Simulation summary

Task: estimate the HSEsol result for Cu$_{2}$Zn$_{3}$ (100) (space group Fdd2, no. 43) (d$_{slab}$ = 8.7 Å).
Answer: work function φ 4.63 eV